Computed values

wz-AlN with a cation-site Sc concentration of 8.33%, (0001) film, +2% epitaxial strain, one Al44Sc4N48 SQS supercell | DFT-PBEsol (remark: not checked against measurements) | static relative permittivity ε_r normal to c at constant strain 9.05 | ε_zz (static, z ∥ c) at constant strain 11.46
adsorbate-free Ru(0001), C atom (bonded to 3 H and Al, and to Ru of the surface; one of 2 alike) of intact adsorbed AlHMe2, coverage = 0.99/nm2 | r²SCAN ΔSCF on r²SCAN+rVV10 geometries (remark: its lab check passed, but had no case like this; at best metastable, as a reacted form is lower) | carbon 1s electron binding energy below the Fermi level after calibration against a single experimental peak 283.35 eV